Simulation summary

1. Mg2Zr3N5 [C2/m], (40-1) surface: DFT (r2SCAN) E_vac − E_F 2.29 eV
2. Pt₆B [C2/c]: DFT (r2SCAN) enthalpy of formation -0.10 eV per atom
3. MnTiO₄ [P4̄2₁m]: r2SCAN+U B_0 237 GPa
4. Co₁₅RuAl₁₅B [Cm]: DFT (r2SCAN) enthalpy of formation -0.48 eV per atom
5. TmMoO4Br [C2/m]: DFT (r2SCAN) (remark: 4f moments left out) magnetic moment per atom 0.00 Bohr magnetons per atom
6. WRh₃ [P6₃/mmc], elements: metals: DFT (r2SCAN) formation energy E_f of the most favorable swap defect between two different elements 1.32 eV
7. La3SiTe2 [I4/mmm]: r2SCAN+rVV10 enthalpy of formation -1.52 eV per atom
8. Zn3Al2GeSe8 [P-4]: r2SCAN+rVV10 B_0 49 GPa
9. Ta₂W₄Mo₃ [P4/nmm]: DFT (r2SCAN) enthalpy of formation -0.13 eV per atom
10. NaSrGeSe [P4̄2m]: hybrid DFT (HSE06) calculated bandgap 0.19 eV
11. MoO(SO₄) [P4/n], (101) surface plane: DFT (r2SCAN) surface energy 0.58 J/m²
12. FeAl2Te4 [I-4]: DFT (r2SCAN) calculated density 4.70 g/cc, energy above the lowest-energy combination of other phases 39 meV/atom, cohesive energy per atom 3.39 eV per atom
13. Cs2In2Al [Immm]: r2SCAN+rVV10 (remark: with most of the surface rearranged) mean surface energy of the equilibrium morphology 0.37 J/m², surface area fraction of the dominant form on the equilibrium crystal shape 40 %, flatness of the crystal's equilibrium form 1.07, elongation of the equilibrium crystal shape 1.16, equilibrium morphology sphericity 0.89, E_form (5 nm NP) -0.114 eV per atom
14. Sc₃In(SH)₄S₄(011̄1) slab [P3m1]: DFT (r2SCAN) surface energy 0.32 J/m²
15. W₇Sb₄Se₁₄ [P3̄]: hybrid DFT (HSE06) calculated minimum direct band gap 0.94 eV, calculated E_g^SOC 0.80 eV
16. KTa₁₄Nb₈Bi₄ [P4/mmm]: DFT (r2SCAN) magnetic moment per atom 0.00 Bohr magnetons per atom